Computed values

Calculations on 3C-SiC (space group F-43m) doped with 1.5×10²¹ cm⁻³ In occupying 3.12% of the C sites (regular array of uncharged dopant atoms, r2SCAN-optimized cell of the undoped host, site point group -43m) with r²SCAN (remark: not checked against measurements) yield an average In nearest-neighbor distance of 2.284 Å, an off-centre displacement of indium of 0.00 Å, a magnetic moment per dopant atom of 1.06 μ_B and a ⟨dNN⟩ of the replaced atom in the pure host of 1.887 Å. Calculations on Ge:In (Fd-3m, [In] = 6.8×10²⁰ cm⁻³, 1.56% of Ge sites) (regular array of uncharged dopant atoms, r2SCAN-optimized cell of the undoped host, site point group -43m) with r²SCAN (remark: not checked against measurements) yield an average In nearest-neighbor distance of 2.558 Å, an off-centre displacement of indium of 0.00 Å and a ⟨dNN⟩ of the replaced atom in the pure host of 2.458 Å. Calculations on In-doped β-Ga₂O₃ (C2/m, 1.67% of Ga sites substituted, 6.3×10²⁰ cm⁻³) (periodic array of neutral dopants, site beside 6 O, at the undoped r2SCAN lattice, site symmetry m) with r²SCAN (remark: not checked against measurements) yield an average In nearest-neighbor distance of 2.134 Å, a minimum nearest-neighbor bond length d_min of In of 2.074 Å, a longest In nearest-neighbor bond length of 2.193 Å, an off-centre displacement of indium of 0.04 Å and a ⟨dNN⟩ of the replaced atom in the pure host of 1.998 Å.